At the DFT-PBEsol level, a rock-salt CaO supercell with 4 of its 16 Ca atoms replaced by Mg (one quasi-random cell, stress-free, space group Cm, pseudocubic axes a ≤ b ≤ c) (remark: not checked against measurements; includes local shifts around the defects) shows an average polar displacement of Ca along a of 0.000 Å, an average polar shift of Ca in the b direction of 0.000 Å, a mean Ca polar displacement along the c axis of 0.010 Å and a polarization estimated from nominal ionic charges of 2.2 μC/cm2. At the DFT (LDA) level, rock-salt CaO with 8 Ba for Ca in 16 formula units (one quasi-random cell, stress-free, space group P1, pseudocubic axes a ≤ b ≤ c) (remark: not checked against measurements; includes local shifts around the defects) shows an average polar displacement of Ca along a of 0.076 Å, an average polar shift of Ca in the b direction of 0.074 Å, a mean Ca polar displacement along the c axis of 0.134 Å and a polarization estimated from nominal ionic charges of 17.7 μC/cm2.